DFT results

La_i in amorphous CaMgSi₂O₆, mean of per-cell minimum-energy sites | HSE06 on r2SCAN geometries (remark: not checked against measurements; a learned potential made the glass) | transition level (3+/+) above E_v 4.06 eV
amorphous Ga-Zn-O with Ga:Zn = 1:2, Zn atom (bonded to 4 O; 2.44 Å from the defect) at interstitial H (charge -1; as H on metal; nearest metals Zn at 1.6 Å, Zn at 2.0 Å, Zn at 2.4 Å, Ga at 2.5 Å and Ga at 2.9 Å) | r²SCAN (remark: not checked against measurements; a learned potential made the glass; usually not the lowest form at this charge; includes a lasting rearrangement of the glass; without the cell's charged background, about 0.2 eV higher per unit of positive charge; with the core hole its sign may differ) | initial-state Zn 1s core-level binding energy shift relative to the Zn average in the defect-free film 0.12 eV | Zn 1s binding energy shift without final-state effects, relative to the same atom in the absence of the defect 0.28 eV
Se replacing a dangling-bond N atom whose three back-bonds go to Ga, near the SiO₂/GaN interface on the polar faces of GaN, interface 2 (SiO₂ on N-polar GaN(0001̄)), 1.0 Å into the GaN | HSE (remark: one site in one model; not checked against measurements) | passivation reaction energy (negative if exothermic) exchanging atoms with trigonal Se and N2 molecules (Fermi level at mid-gap of GaN) -0.94 eV
Sr-doped wurtzite Zn₀.₆₇Mg₀.₃₃O with Sr on 16.7% of cation sites, cell relaxed to zero stress, single Zn₂₄Mg₁₆Sr₈O₄₈ SQS, all units switched together via the layered hexagonal phase | HSE06 on r2SCAN+rVV10 geometries (remark: not checked against measurements) | polarization switching barrier 79.6 meV per formula unit
single Ga adatom on 4H-SiC(0001), with one H on each top Si atom | GGA-PBEsol (remark: the same calculation in r2SCAN+rVV10 missed its lab check on barriers) | lowest hopping diffusion barrier 0.057 eV
the reaction CHOH* → CH* + OH* on Si/Ti-terminated C54-TiSi2(131) (axes a < b < c) | r2SCAN+rVV10//rev-vdW-DF2 (remark: not checked against measurements) | reaction energy E_rxn, non-interacting separate adsorbates -1.81 eV
bare Ru(0001), N atom (bonded to H and 2 C, and to Ru of the surface) of intact adsorbed HNEtMe, coverage 0.99 per nm² | r2SCAN ΔSCF on r2SCAN+rVV10 geometries (remark: not checked against measurements) | core-level N 1s binding-energy shift (relative to N bonded to H and 2 C in gaseous HNEtMe, after adding the adsorbate-free surface's work function) 0.13 eV | initial-state part of the N 1s shift (relative to N bonded to H and 2 C in gaseous HNEtMe, after adding the adsorbate-free surface's work function) 3.14 eV | final-state (screening) part of the N 1s shift (relative to N bonded to H and 2 C in gaseous HNEtMe, after adding the adsorbate-free surface's work function) -3.01 eV
an extra Sn atom in hydrogenated amorphous silicon, with 10% H, charge +2, mean over cells' lowest sites | r²SCAN (remark: a learned potential made the glass) | total spin moment of the cell 0.0 μ_B
amorphous Al₂O₃ film on amorphous In₃GaZn₂O₈, O atom (bonded to 1 Ga at 1.85 Å, 1 Zn at 1.89 Å and 1 In at 2.19 Å; 3.6 Å from the defect's centre; 1.7 Å into the amorphous In3GaZn2O8 from the interface) at an In vacancy with added H (charge -2; 2.3 Å into the amorphous In3GaZn2O8 from the interface) in a stack | HSE06 ΔSCF (remark: atoms' shifts narrowly missed their lab check; one small model of the interface; includes a wider rearrangement of the stack; atoms move off their sites) | E_B(O 1s, with defect) − E_B(O 1s, same atom without defect) -0.14 eV
sapphire (Al₂O₃), fluorine-calcium pair (F_O–Ca_Al), charge +2, spin 1, about C1 symmetry, nucleus: O with 4 Al at 1.88 to 2.13 Å and 1 O at 2.14 Å, 7.11 Å from the atom with the most spin | HSE | N_p↑ − N_p↓ in the atom's PAW sphere 0.412 electrons
o-HfO₂ (#29), nitrogen-aluminum pair (N_O–Al_Hf), charge +1, spin 1/2, on the O site with 3 Hf at a mean 2.10 Å, about C1 symmetry, nucleus: Hf with 7 O at 2.09 to 2.29 Å, 3.12 Å from the atom with the most spin | DD-PBE0 on HSE06 geometries (remark: the electron may be partly the host's own) | atomic spin population (Voronoi partitioning) 0.007 electrons
bare Cu(110), ordered monolayer of the carboxylic acid C13H26O2 (R-COOH → RCOO* + ½ H2, R = dodecyl) | BEEF-vdW on rev-vdW-DF2 geometries (remark: not checked against measurements; a thicker slab binds a little more weakly; a small difference, which magnifies errors) | ΔE per added molecule (3.72 → 4.46 molecules/nm², ΔE < 0 favorable) -1.5 eV | ΔE per added molecule (4.46 → 5.58 molecules/nm², ΔE < 0 favorable) -0.2 eV
one Mg_N substitutional defect in the outermost atomic plane of the ε-TaN(101̄1) surface with N termination, Mg shifts off the site during geometry optimization | BEEF-vdW on rescaled rev-vdW-DF2 geometries (remark: the same calculation in rev-vdW-DF2 missed its lab check on pure metals) | energy to substitute Mg for N, with Mg from Mg(s) and N released as gaseous NH₃ minus 3/2 H₂ 1.80 eV
scandium-doped R3m InGaZnO₄ with a dopant concentration of 1.4×10²¹ cm⁻³ (11.1% of the zinc sites), Ga and Zn ordered into separate layers, periodic impurities in the neutral charge state, lattice vectors from r2SCAN before doping, SOC off | TASK on r2SCAN geometries (remark: the same calculation in HSE06 missed its lab check) | c-axis electron conductivity mass of the pristine host under equivalent rigid-band n-type doping 0.557 mₑ | in-plane (⊥ c) electron optical mass for the rigid-band host at equal carrier concentration 0.444 mₑ
the gas-phase dissociative ionization e⁻ + MgCl(SMe) → MgCl + SMe⁺ (rearranged) + 2 e⁻ | r2SCAN-D4//ωB97X-D3(BJ) (remark: not checked against measurements) | thermochemical onset at 0 K 11.00 eV
acetic acid adsorbed on bare zinc-blende ZnS(110), molecularly adsorbed at 0.82 per nm² | HSE06-D3//r2SCAN+rVV10 (remark: the same calculation in r2SCAN+rVV10 missed its lab check) | E_ads (negative for stable adsorption) -1.06 eV